We ran vdW-DF2 on tetragonal LaPPt3 [P4mm, No. 99] and found that its density of states within about 0.2 eV of the Fermi level is 0.764 states/eV per atom.

When hexagonal Al3Si2Ti3Zn [P-62m, No. 189] is calculated with TPSS, the density of states within about 0.2 eV of the Fermi level is 0.646 states/eV per atom.

We ran r²SCAN-L on tetragonal FeNiSe2 [P-4m2, No. 115] (remark: not the ground state) and found that its density of states within about 0.2 eV of the Fermi level is 0.960 states/eV per atom, its mean Fermi velocity is 2.720 10⁵ m/s, its spin polarisation near the Fermi level is 3.31 % and its largest spin moment on one atom is 2.735 μB.

We ran r2SCAN on tetragonal Pt4Sn [I4/m, No. 87] and found that its density of states within about 0.2 eV of the Fermi level is 0.683 states/eV per atom.

When tetragonal Hf3N4Ta [P4/mmm, No. 123] (constrained to the Hf3ZrN4 lattice) is calculated with PBEsol, the density of states within about 0.2 eV of the Fermi level is 0.314 states/eV per atom.

When orthorhombic GaTaV [Imma, No. 74] (+1% (100) biaxial strain) is calculated with LDA (VWN), the density of states within about 0.2 eV of the Fermi level is 0.766 states/eV per atom.

When cubic NbPt3 [Pm-3m, No. 221] (constrained to the NbRh3 lattice) is calculated with r2SCAN, the density of states within about 0.2 eV of the Fermi level is 1.168 states/eV per atom and the mean Fermi velocity is 2.877 10⁵ m/s.

We ran PBEsol on tetragonal BaIn3Mg [I-4m2, No. 119] (-0.5% (001) biaxial strain) and found that its density of states within about 0.2 eV of the Fermi level is 0.317 states/eV per atom, its energy relative to the unstrained cell is 0.319 meV/atom and its mean in-plane stress, positive in tension is -0.378 GPa.

We ran r2SCAN on Sc2HfLi [P4/mmm] and found that its density of states within about 0.2 eV of the Fermi level is 1.168 states/eV per atom and its mean Fermi velocity is 2.224 10⁵ m/s.

We ran HSE06 on InNTi2 MAX phase and found that its density of states within about 0.2 eV of the Fermi level is 0.397 states/eV per atom.

When monoclinic Al2In2N3Sb [Pm, No. 6] ((100) in-plane biaxial strain of +3%, no out-of-plane cell relaxation) is calculated with LDA, the density of states within about 0.2 eV of the Fermi level is 0.153 states/eV per atom.

We ran TM on tetragonal Co2HfSi2 [I4/mmm, No. 139] (+1.5% (100) biaxial strain) and found that its density of states within about 0.2 eV of the Fermi level is 0.443 states/eV per atom, its energy relative to the unstrained cell is 6.523 meV/atom and its mean in-plane stress, positive in tension is 5.343 GPa.